When W$_{2}$TiCoS$_{6}$ (space group Cmcm) is calculated with r2SCAN+rVV10, the max. atomic moment is 2.05 Bohr magnetons, the magnetisation μ$_{0M}$ is 0.00 T, the magnitude of the spin polarisation of the Fermi-level density of states is 0.00 % and the energy of the lowest non-ferromagnetic order relative to the ferromagnetic state is -36.1 meV per magnetic atom.

We ran DFT-r2SCAN on ZnBe$_{6}$C$_{2}$N$_{2}$ (space group R-3m) and found that its computed bandgap energy is 2.2 eV.

When GeMoSe5 (space group R3m) is calculated with r2SCAN+rVV10, the volume per atom is 22 Å3/atom.

We ran r2SCAN+U on PdNiF$_{4}$ (space group P4/mmm) and found that its max. atomic moment is 1.74 Bohr magnetons, its magnetisation μ$_{0M}$ is 0.00 T and its energy of the lowest non-ferromagnetic order relative to the ferromagnetic state is -124 meV per magnetic atom.

We ran r2SCAN with spin-orbit coupling, self-consistent on Fe$_{3}$W$_{2}$Ge (space group P6$_{3}$/mmc) and found that its magnetic anisotropy constant K (r²SCAN, self-consistent) is -15.20 MJ/m³ and its E$_{MCA}$ per magnetic atom (self-consistent r2SCAN+SOC) is -2.453 meV.

We ran r2SCAN+rVV10 on CuGaP (space group P-3m1) and found that its volume per atom is 17 Å3/atom.

When NiHfAs$_{2}$ (space group P-6m2) is calculated with r2SCAN+rVV10, the volumetric mass density is 9.58 g/cm3, the crystal binding energy relative to isolated atoms is 5.16 eV per atom and the D(E$_{F}$) is 0.468 per eV per atom.

We ran DFT-r2SCAN on Ru$_{5}$Co$_{3}$Mg$_{12}$ (space group R3) and found that its bulk elastic modulus is 95 GPa.

When La2Ge2VN5 (space group P-4) is calculated with DFT-r2SCAN, the computed bandgap energy is 1.4 eV.

When Rh$_{2}$CuO$_{4}$ (space group I4$_{1}$/amd) (element: Rh) is calculated with PBEsol+U+V, the average linear-response Hubbard U is 6.24 eV, the average intersite interaction V with the ligands from linear-response theory is 1.02 eV and the d character of the VBM (PBEsol+U+V) is 39 %.

We ran DFT-r2SCAN on CrAg (space group P4/nmm) and found that its net magnetization is 0.0 μB/atom.

When Mn$_{2}$SrAs$_{2}$ (space group I4/mmm) is calculated with DFT-HSE06, the computed bandgap energy is 1.0 eV.